Calculated properties

Crystal; Space group; Case; Method; Remark; Result
monoclinic ZrO₂; -; Hᵢ–Cl_O center, charge -1, spin 1/2, on the O site with 3 Zr at a mean 2.09 Å, about C1 symmetry, nucleus: Zr with 7 O at 2.05 to 2.28 Å, 3.17 Å from the atom with the most spin; r²SCAN on HSE06 geometries; not checked against measurements; ⁹¹Zr nuclear quadrupole coupling constant (NQCC) -9.05 MHz
Si(111):CH₃ (one CH₃ bound to each first-layer Si); -; etch step (*Si)3Si(CH3) + HF(g) + H2O(g) → (*Si)2SiF(CH3) + *SiH + H2O(g) (HF breaking the Si-Si back bond, with H2O as the proton's relay), cell area 1.15 nm²; HSE06-D3(BJ)//r²SCAN+rVV10 with a CCSD(T) cluster correction; "not checked against measurements; a better way to the gas may need less"; E_des of the gaseous product 0.20 eV
the reaction Rh(MeCp)(chd)* → Rh(cyclo[C(CH2)CHCHCHCH])(chd)* + H* on Rh(211) precovered with 11.2 H per nm²; -; 1.78 nm² cell, chd: 1,3-cyclohexadiene; harmonic transition-state theory on r²SCAN+rVV10//rev-vdW-DF2; "the same calculation in rev-vdW-DF2 missed its lab check on clean surfaces' barriers; the saddle has no imaginary mode on a rigid slab; the slab's lower magnetic state isn't used; may be too fast, as any rise to the separated fragments isn't counted"; log10 of the unblocked reaction probability per gas-surface encounter at 300 °C (no blocking by the layer) 0.0
ordered Mg₀.₅Zn₀.₅O; Pmc2₁; Nb_Mg, chemically ordered alloy; DD-RSH-CAM; -; free-to-bound emission linewidth at room temperature (hole capture in charge state +2) 0.85 eV